First-principles data

According to PBE+D3(BJ), W4S3Se5 (space group P3m1, No. 156) (+3% biaxial strain in the (0001) plane) has a lattice constant a of 3.326 Å, a lattice constant c of 24.77 Å, a density of 8.580 g/cm³, a mean distance to the nearest neighbour of 2.492 Å, a shortest distance from W to its first shell of neighbours of 2.438 Å and a longest distance from W to its first shell of neighbours of 2.552 Å.

At the SevenNet-l3i5 (machine-learned potential) level, the bismuth niobium oxide BiNbO4 (space group I-4m2, No. 119) shows a formation energy of -1.96 eV per atom.

At the DFT-PBE level, intermetallic SrCaMg4Bi4 (space group P2/m, No. 10) shows a calculated smallest direct gap of 0.587 eV.

According to DFT-PBEsol, a nanosheet of molybdenum niobium vanadium sulfide Mo3Nb2VS12 (+3% biaxial strain in its plane) has a density of states within about 0.2 eV of the Fermi level of 0.428 states/eV per atom.

According to DFT-PBEsol, AgCuSn (space group P3m1) has a density of 9.047 g/cm³, a mean distance to the nearest neighbour of 2.684 Å, a lattice constant a of 3.083 Å, a lattice constant c of 6.471 Å and a mean distance from the Sn site to its 12 nearest neighbours of 2.976 Å.

According to DFT-PBEsol, AlBN2 (space group P3m1) (+2% biaxial strain in the (0001) plane) has a volume of 8.5 Å³ per atom.

According to DFT (LDA), LiNiGa2 (space group Fm-3m) has a volume of 11.9 Å³ per atom.

At the DFT-PBEsol level, intermetallic Fe2PtNi9 (space group P4/mmm, No. 123) (+2% biaxial strain in the (001) plane) shows a volume of 11.1 Å³ per atom.